First-principles data

PBEsol gives Si replacing Mo (Si_{Mo}) in molybdenum diarsenide (C2/m) (on 1 of 12 sublattice sites) a substitutional energy of 2.71 eV.